Task: estimate the PBEsol result for tetragonal YSc₄N₅(001) surface (I4/m) (thickness t = 4.6 Å).
Answer: CBM depth below vacuum 2.74 eV

Task: estimate the LAK result for the (110) surface of AlTaO4 (I41md) (9.2 Å film).
Answer: CBM depth below vacuum 4.62 eV

Task: estimate the r2SCAN result for a 2D slab of antimony oxybromide (SbOBr).
Answer: CBM depth below vacuum 4.95 eV

Q: What does PBE+D3(BJ) give for rhombohedral GaAl₄P₅(11-20) surface (R3m) (thickness t = 3.9 Å)?
A: The CBM depth below vacuum is 3.84 eV.

Q: What does RPBE+D3 give for hexagonal lithium antimonide(0001) surface (P6₃/mmc) (thickness t = 4.2 Å)?
A: The CBM depth below vacuum is 1.73 eV.
As measured, Li3Sb (hexagonal, P63/mmc) has an electron affinity of 2.9 eV (n-type photocathode).

Task: estimate the PBEsol result for the (001) surface of PbGeO3 (C2/m) (20.1 Å film).
Answer: CBM depth below vacuum 4.12 eV

Task: estimate the HSE03 result for the (110) facet of cubic lithium arsenide (Li₃As) (Fm-3m) (thickness t = 10.8 Å).
Answer: CBM depth below vacuum 2.86 eV

Task: estimate the LDA+SOC result for a 2D slab of rhombohedral Al₂TeSe (R3m) (1 ML) (remark: doubtful).
Answer: CBM depth below vacuum 4.08 eV